Li2HCl [#127] | GGA-PBEsol (remark: doubtful: it includes the strain energy of another functional's geometry) | E_f: -0.91 eV per atom
HfMoSe3Te [#156] | optB88-vdW | E_f: -0.73 eV per atom
ZrTiS4 [P-4m2] | GGA-PBE | E_f: -1.31 eV per atom
C15 CaNi2 [#227] | GGA-PBE (remark: doubtful: it includes the strain energy of another functional's geometry) | E_f: -0.17 eV per atom
Sr3Hf2TiO9 [#164] | SevenNet-0 (machine-learned potential) | E_f: -3.32 eV per atom
HfTi2ZrO8 [#25] | GGA-PBEsol | E_f: -3.35 eV per atom
Ba2ZrSnO6 [#225] | GGA-PBEsol | E_f: -2.94 eV per atom
GeSb2Se4 [R3m] | rVV10 | E_f: -0.25 eV per atom